First-principles data

Calculations on CdGePSb (P1) (P1 order with 58% unlike pairs) with PBE0 (remark: doubtful: it includes the strain energy of another functional's geometry) yield an energy difference ΔE with respect to the I212121 ordered configuration of -8.937 meV atom⁻¹.